Computed values

CuAu-type IrNb, Pd atom occupying a Nb lattice site (Pd$_{\mathrm{Nb}}$), 1 of 16 replaced | HISS | electronic density of states near the Fermi level (within about 0.4 eV) 0.478 states/eV per atom
ZrPd5In4 in P4/mmm | DFT (r2SCAN) | unit cell dimension a 3.348 angstrom | c 15.91 angstrom | density ρ 10.08 g/cm3 | nearest-neighbor distance averaged over all atoms 2.834 angstrom | minimum interatomic distance 2.810 angstrom